First-principles data

r2SCAN+rVV10 predicts that Nb substituting for Ti in TiSi2O6 (C2) (1 in 4) (remark: doubtful: it includes the strain energy of another functional's geometry) has a ΔE_sub of 3.30 eV. DFT (LDA) gives the (10-10) face of titanium vanadium carbide TiVC2 (R-3m, no. 166) (slab thickness = 3.5 Å) a workfunction of 3.95 eV.